First-principles data

We ran DFT-r2SCAN on AgCuTl2Cl6 (I4/mmm) and found that its a-axis length is 6.933 angstrom and its lattice parameter c is 10.26 angstrom.
When V3C (Pmmn) is calculated with DFT-r2SCAN, the a-axis length is 4.184 angstrom, the lattice constant b is 7.871 angstrom and the lattice parameter c is 2.797 angstrom.
We ran r²SCAN+D3(BJ) on S substituting for Te (site 3 of 3) in HfZr2Se3Te3 (P3m1) (1 in 12) and found that its a-axis length is 3.849 angstrom, its lattice parameter c is 19.53 angstrom, its average of the 3 shortest interatomic distances from the doping site is 2.539 angstrom and its change in cell volume per atom is -0.596 %.
When Ca3Au8Sn3 (P-1) is calculated with DFT-r2SCAN, the a-axis length is 4.649 angstrom, the lattice constant b is 8.714 angstrom and the lattice parameter c is 8.773 angstrom.
We ran DFT-r2SCAN on a gallium-on-arsenic substitution in Sc4AsS4 (I4/m) (on 1 of 4 sublattice sites) and found that its a-axis length is 8.375 angstrom, its lattice parameter c is 5.197 angstrom, its average of the 4 shortest interatomic distances from the doping site is 2.730 angstrom and its change in cell volume per atom is 0.053 %.
When Pd17PtTe12 (Amm2) is calculated with DFT-r2SCAN, the a-axis length is 7.953 angstrom, the lattice constant b is 11.71 angstrom and the lattice parameter c is 12.79 angstrom.
When Sc3Cd2InO8 (Cm) is calculated with DFT-r2SCAN, the a-axis length is 18.50 angstrom, the lattice constant b is 3.434 angstrom, the lattice parameter c is 5.990 angstrom and the lattice angle β of the conventional cell is 95.96 °.
When a phosphorus-on-sulfur substitution (site 3 of 3) in CdHg2S3 (Cc) (on 1 of 18 sublattice sites) is calculated with DFT-r2SCAN, the a-axis length is 7.212 angstrom, the lattice constant b is 12.54 angstrom, the lattice parameter c is 7.243 angstrom, the average of the 4 shortest interatomic distances from the doping site is 2.456 angstrom and the change in cell volume per atom is -0.209 %.
When Hg substituting for Cd in Ag2CdO4 (C2/c) (1 in 4) is calculated with DFT-HSE06, the a-axis length is 5.925 angstrom, the lattice parameter c is 9.998 angstrom, the average of the 8 shortest interatomic distances from the doping site is 2.507 angstrom and the change in cell volume per atom is 0.822 %.
When a manganese-on-ruthenium substitution in RuCo2NiAl4 (C2) (on 1 of 4 sublattice sites) is calculated with DFT-r2SCAN, the a-axis length is 5.767 angstrom, the lattice constant b is 11.44 angstrom and the lattice parameter c is 2.915 angstrom.
When SnSi8C (P1) is calculated with DFT-r2SCAN, the a-axis length is 3.744 angstrom, the lattice constant b is 5.348 angstrom and the lattice parameter c is 10.06 angstrom.
When Bi substituting for Cd (next to 1 Se and 3 Te) in Cd2SeTe (P3m1) (1 in 16) is calculated with DFT-r2SCAN, the a-axis length is 4.490 angstrom, the lattice parameter c is 14.91 angstrom, the average of the 4 shortest interatomic distances from the doping site is 3.025 angstrom and the change in cell volume per atom is 1.740 %.
When Y2Zn4GaAl3 (P-4m2) is calculated with DFT-r2SCAN, the a-axis length is 4.116 angstrom and the lattice parameter c is 10.73 angstrom.
When a 2D form of Hf2PtSe4Te2 is calculated with DFT-HSE06, the a-axis length is 3.832 angstrom, the lattice constant b is 19.27 angstrom and the distance between the outermost atomic planes is 3.452 angstrom.
We ran DFT-r2SCAN on a gold-on-silicon substitution in ThSi2-type yttrium disilicide (I41/amd) (on 1 of 20 sublattice sites) and found that its a-axis length is 4.023 angstrom, its lattice parameter c is 14.29 angstrom, its average of the 3 shortest interatomic distances from the doping site is 2.386 angstrom and its change in cell volume per atom is 0.523 %.
When SmBiO2Br2 (P4mm) is calculated with DFT-PBEsol, the a-axis length is 3.907 angstrom, the lattice parameter c is 7.958 angstrom, the ρ_calc is 7.532 g/cm³, the average nearest-neighbor distance is 2.590 angstrom and the average distance from Sm to its 4 nearest neighbors is 2.313 angstrom.
We ran DFT-r2SCAN on K substituting for Sr in SrPd4In (F-43m) (12.5% K) and found that its a-axis length is 7.671 angstrom, its average of the 16 shortest interatomic distances from the doping site is 3.198 angstrom and its change in cell volume per atom is -0.098 %.
When a tantalum-on-niobium substitution (site 3 of 7) in Ti3Nb13 (Amm2) (on 1 of 26 sublattice sites) is calculated with DFT-r2SCAN, the a-axis length is 6.591 angstrom, the lattice constant b is 9.306 angstrom, the lattice parameter c is 9.308 angstrom, the average of the 8 shortest interatomic distances from the doping site is 2.849 angstrom and the change in cell volume per atom is -0.026 %.
When HfTiN2O (I4mm) is calculated with DFT-r2SCAN, the a-axis length is 3.881 angstrom and the lattice parameter c is 10.39 angstrom.
When a cobalt-on-tin substitution in calcium metastannate (R-3) (on 1 of 8 sublattice sites) is calculated with DFT-HSE06, the a-axis length is 5.467 angstrom, the lattice parameter c is 15.27 angstrom, the average of the 6 shortest interatomic distances from the doping site is 1.998 angstrom and the change in cell volume per atom is -1.304 %.
We ran DFT-r2SCAN on Fr2BeSe2 (Ibam) and found that its a-axis length is 7.583 angstrom, its lattice constant b is 14.58 angstrom and its lattice parameter c is 6.327 angstrom.
When K2PbSn2Se4 (C2/m) is calculated with DFT-HSE06, the a-axis length is 17.81 angstrom, the lattice constant b is 4.202 angstrom, the lattice parameter c is 8.635 angstrom, the ρ_calc is 4.892 g/cm³, the average nearest-neighbor distance is 2.856 angstrom and the lattice angle β of the conventional cell is 118.2 °.
We ran DFT-r2SCAN on a lithium-on-magnesium substitution (site 2 of 2) in Mg2SnZnO4 (Pm) (x_Li = 25%) and found that its a-axis length is 5.380 angstrom, its lattice constant b is 3.322 angstrom, its lattice parameter c is 5.923 angstrom, its average of the 4 shortest interatomic distances from the doping site is 2.272 angstrom and its change in cell volume per atom is -1.607 %.
When a potassium-on-strontium substitution in Sr2Ca3LaTe6 (C2/m) (on 1 of 6 sublattice sites) is calculated with DFT-r2SCAN, the a-axis length is 20.08 angstrom, the lattice constant b is 4.592 angstrom, the lattice parameter c is 9.240 angstrom, the average of the 6 shortest interatomic distances from the doping site is 3.392 angstrom and the change in cell volume per atom is 0.878 %.